According to r2SCAN+U, the (001) surface of Sr3CaMn2O8 (space group P4mm) (ending in O over Sr, MnO2 and Sr, from the bulk band edges) has an electron affinity χ of 2.57 eV.